DFT results

crystal & space group & method & remark & highest phonon wavenumber at q = 0 (without LO–TO splitting) [cm-1] \\
\hline
CuAl$_{4}$ & R$\bar{3}$m, rhombohedral & SevenNet-l3i5 (machine-learned potential) & without LO-TO splitting & 314 \\